* Sn2SiN4 (P21/m, no. 11): r2SCAN volume per atom 14.4 Å^3/atom
* Pt3Rh (Pm-3m), at 4 GPa: PET-OMAD-S (machine-learned potential) volume per atom 14.4 Å^3/atom